Simulation summary

Sn4S7Se (No. 160), +1.5% uniaxial strain along [1-100] / PBE0@PBE / computed minimum vertical band gap: 2.424 eV
ZrHfN2 (No. 164), -0.75% uniaxial strain along [11-20] / LDA / density of states within about 0.2 eV of the Fermi energy: 0.277 states/eV per atom / strain energy E_s: 1.059 meV/atom / longitudinal stress in uniaxial tension (+) or compression (−): -3.700 GPa